Nb4InC2Se (P-6m2) / r2SCAN / density of states N(E) averaged over approximately EF ± 0.4 eV 0.428 states/eV per atom
Mn2AuN (R-3m) / PBEsol / magnetic moment 1.13 μ_B/atom